First-principles data

Q: What does LAK on r2SCAN geometries give for an H atom (of a hydroxyl; nearest O at 1.021 and 1.56 Å; its O has Ga at 1.90 Å (which has 4 O), Ga at 1.97 Å (6 O)) at interstitial H (charge -1; as a hydroxyl; nearest metals Ga at 2.4 Å, Ga at 2.5 Å, Zn at 2.5 Å, Zn at 2.7 Å and In at 2.9 Å) in amorphous InGaZnO4 of low density (5.53 g/cm³) (remark: such values missed their lab check, which had only other elements; a learned potential made the glass; metals trap two of the electrons, and in HSE06 such forms are almost never as stable as charge +1; includes a lasting rearrangement of the glass)?
A: The quadrupole coupling C_Q of ²H is 0.145 MHz and the field-gradient asymmetry η is 0.19.